Simulation summary

| compound | space group | method | reflectivity (450 nm) [%] | reflectivity (550 nm) [%] | reflectivity (633 nm) [%] | reflectivity (650 nm) [%] |
|---|---|---|---|---|---|---|
| intermetallic Sc$_{2}$NiZn | P4/mmm, no. 123 | r2SCAN | 43 | 41 | 43 | 42 |